Q: What does GGA-PBEsol give for FrCsAu6Se4 [C2/m] (+2.4% biaxial strain in the (010) plane, other dimensions held)?
A: The computed band gap is 1.70 eV.